Calculated properties

Crystal  Symmetry  System  Method  Remark  Result
α-quartz silica  No. 154  Hf–N defect pair (Hf_Si–N_O), charge +1, spin 1, about C1 symmetry, nucleus: Hf with 5 O at 1.88 to 2.86 Å and 1 N at 2.33 Å, part of the defect, 2.33 Å from the atom with the most spin  PBEsol on HSE06 geometries  the isotropic part lacks core polarization  isotropic ¹⁷⁷Hf hyperfine coupling a -21.7 MHz; axial ¹⁷⁷Hf hyperfine coupling b (A∥ = a + 2b) -0.38 MHz
Ge-centred dangling bond with Si₂Ge back-bonds near the SiO2/Si0.5Ge0.5(001) interface with Si0.5Ge0.5 at its own relaxed lattice constant  -  0.9 Å into the Si0.5Ge0.5 from interface 1, total charge 0, reaction: Ge-H + H′2 → Ge-H′ + HH′  r2SCAN+rVV10  one path at one site in one model; the same calculation in HSE06 missed its lab check  energy of the initial state relative to the neutral passivated site alone and H2 in the gas -0.10 eV; energy of the final state relative to the neutral passivated site alone and H2 in the gas -0.10 eV
bare Cu(110)  -  ordered monolayer of the amine C6H7N (R-NH2 → RNH2*, R = phenyl), 4.46 molecules per nm², 2 per cell  r2SCAN+rVV10 on rev-vdW-DF2 geometries  this kind of calculation missed its lab check; such changes were mostly too negative; a thicker slab binds a little more weakly  change in work function on coating -1.77 eV
fluorinated m-HfO2(001) with 7.6 bridging F/nm²  -  intact adsorbed ZnEt2, at a coverage of 0.95/nm²  r2SCAN on r2SCAN+rVV10 geometries  one of several forms of this termination; the surface is metastable, as it has a lower form  shift of the vacuum level by the adsorbate (relative to the adsorbate-free surface) -0.39 eV